First-principles data

## Sn2SiN4 (space group P2_1/m)
DFT-LDA results
remark: doubtful: it includes the strain energy of another functional's geometry
formation energy referenced to the P63/m phases of Si3N4 and Sn3N4: 80.36 meV per atom